clean TiN(100) slab, surface Ti atom (bonded to 5 N, and to O of the adsorbate; 0.5 Å above the adsorbate-free surface's top heavy atom) beside adsorbed atomic O, adsorption density 0.86 nm⁻² by r2SCAN ΔSCF on r2SCAN+rVV10 geometries (remark: its lab check passed, but had no case like this; a bond of the surface opens) => core-level Ti 2p3/2 binding-energy shift (relative to the substrate's own line) 0.35 eV, initial-state part of the Ti 2p3/2 shift (relative to the substrate's own line) -0.54 eV, final-state (screening) part of the Ti 2p3/2 shift (relative to the substrate's own line) 0.89 eV
bare C54-phase TiSi2(001), surface Ti atom (bonded to H and 8 Si, and to Si of the adsorbate; 0.1 Å below the adsorbate-free surface's top heavy atom; one of 2 alike) beside reacted Si2H6 (split into 2 × SiH3 (on Si and Ti)), adsorption density 0.64 nm⁻² by PBEsol ΔSCF on r2SCAN+rVV10 geometries (remark: its lab check passed, but had no case like this; the thin slab distorts; the surface is metastable, as it has a lower form; other products may be lower) => core-level Ti 2p3/2 binding-energy shift (relative to the substrate's own line) 0.27 eV
hydroxylated anatase TiO2(001), with 4.7 terminal OH per nm², surface Ti atom (bonded to 6 O; 1.5 Å below the adsorbate-free surface's top heavy atom) beside the adsorbed product of the step O-H* + MoO2Cl2 → O-MoO2Cl* + HCl, coverage 0.78 per nm² by r2SCAN ΔSCF on r2SCAN+rVV10 geometries (remark: its lab check passed, but had no case like this; the real surface's full reconstruction is left out; the product may have lower forms; less sure for a transition metal in a compound) => core-level Ti 2p3/2 binding-energy shift (relative to the substrate's own line) -0.06 eV, initial-state part of the Ti 2p3/2 shift (relative to the substrate's own line) -0.18 eV, final-state (screening) part of the Ti 2p3/2 shift (relative to the substrate's own line) 0.12 eV
clean TiC(100) slab, surface Ti atom (bonded to 5 C; 0.1 Å below the surface's top heavy atom; one of 13 alike) by RPBE ΔSCF on r2SCAN+rVV10 geometries (remark: its lab check passed, but had no case like this) => core-level Ti 2p3/2 binding-energy shift (relative to the substrate's own line) -0.18 eV